an individual Sn atom on the (0001) surface of Ti was studied in RPBE (remark: the same calculation in r2SCAN+rVV10 missed its lab check on metal adatoms), where its adsorption energy from the free atom (negative if bound) equals -3.775 eV.

Within HSE06+D3(BJ)//r2SCAN+rVV10, an isolated Fe adatom on single-layer MoSe₂ (remark: the same calculation in r2SCAN+rVV10 missed its lab check on metal adatoms) is found to have an adsorption energy from the free atom (negative if bound) of -0.882 eV.

a single Sb adatom on bare WC(0001), ending in W was studied in rev-vdW-DF2 (remark: not checked against measurements), where its adsorption energy from the free atom (negative if bound) equals -4.590 eV.

an isolated Rh adatom on 2 ML of pseudomorphic Rh on Cu(111) was studied in DFT-PBEsol (remark: the same calculation in r2SCAN+rVV10 missed its lab check on metal adatoms; the adatom is partly embedded, or the surface buckles under it; the added element's arrangement is assumed), where its adsorption energy from the free atom (negative if bound) equals -5.832 eV.